DFT results

- 5-layer stack of BN in Ab Bc Cb Ba Ab stacking, stacking sequence read from the bottom up, capital letters denote anions: optB86b-vdW (remark: not checked against measurements) lattice constant a (taken from the isolated layer and kept fixed) 2.510 Å, interlayer binding energy per interface 25.43 meV/Å², out-of-plane potential difference (top minus bottom, in vacuum) 291.0 mV, P_2D (out of plane, positive upward) 2.577 pC/m
- a 5-layer stack of WSe2 in AbA BaB AbA BaB AbA stacking, sites lettered from the bottom, anions in capitals: rev-vdW-DF2 (remark: not checked against measurements) lattice constant a (taken from the isolated layer and kept fixed) 3.299 Å, interlayer binding energy per interface 23.11 meV/Å², out-of-plane potential difference (top minus bottom, in vacuum) 0.0 mV, P_2D (out of plane, positive upward) 0.000 pC/m